When AlErSi₂ (P3̄m1, no. 164) is calculated with HISS, the magnetization M is 0.75 μB/atom. We ran PBEsol on CsTiS2 (R3m) and found that its elastic tensor component C33 is 139.6 GPa, its elastic tensor component C44 is 33.77 GPa, its largest local magnetic moment (spin contribution) is 0.214 Bohr magnetons, its Poisson's ratio (Hill) is 0.226, its polycrystalline longitudinal sound velocity is 4.674 km/s and its polycrystalline transverse sound velocity is 2.782 km/s. When VTa₇ (Pmmm, no. 47) (-0.8% biaxial strain in the (100) plane) is calculated with r²SCAN, the d_max from V to its first coordination shell is 2.834 Å and the out-of-plane strain ε⊥ for the (100) orientation is 0.979 %. We ran r²SCAN on Al₄Rh₄Ir₄In₃Cd (P4̄3m, no. 215) and found that its formation energy is -0.60 eV per atom. When Cd4Mg3S6Se (R3m) is calculated with PET-MAD-S 1.6 (machine-learned potential) (remark: without LO-TO splitting), the highest Γ-point phonon frequency is 390 cm^-1. When NiCu (Pm-3m) (on the lattice of IrCu) is calculated with HSEsol, the calculated E_gap is 0.00 eV. When NiCo₂Fe₃Mn₆ (Cm, no. 8) (+1% biaxial strain in the (001) plane) is calculated with r²SCAN, the d_max from Ni to its first coordination shell is 2.478 Å and the out-of-plane strain ε⊥ for the (001) orientation is -0.817 %. When Ni₂CaSb₂ (I4/mmm, no. 139) is calculated with r2SCAN-L (remark: doubtful: it includes the strain energy of another functional's geometry), the formation energy is -0.48 eV per atom. When CuAg₂FeO₄ (P2/m, no. 10) (+6.75% shear strain between [010] and [001]) is calculated with r²SCAN, the magnetization M is 0.36 μB/atom. When Ti₄GeC₂P (P6̄m2, no. 187) (+1% uniaxial strain along [11-20]) is calculated with PBEsol, the N(E) within ~0.2 eV of EF is 0.387 states/eV per atom, the strain energy is 1.023 meV atom⁻¹ and the uniaxial stress (tension positive) is 2.590 GPa. When Al₂Ga₃As₄Sb (Cm, no. 8) is calculated with GFN1-xTB (tight binding), the V/N is 23.9 Å³/atom. We ran MEAM (force field) on L10 FePt (+0.8% biaxial strain in the (001) plane) (remark: not the ground state) and found that its strain energy is 1.017 meV atom⁻¹ and its average in-plane normal stress (+ tensile, − compressive) is 1.480 GPa. We ran r²SCAN on Lu3ScSb4 (Pm-3m) (+1.5% uniaxial strain along [111]) and found that its V/N is 27.5 Å³/atom. We ran PET-OMat-S (machine-learned potential) on K₄Te₃Se (Pm, no. 6) and found that its V/N is 36.0 Å³/atom. When WTi₂Se₆ (C2/m, no. 12) is calculated with r2SCAN+rVV10, the average W-site bond length (6 nearest neighbors) is 2.552 Å. When GaInNSb (P3m1, no. 156) is calculated with v2-sregTM, the N(E) within ~0.2 eV of EF is 0.284 states/eV per atom.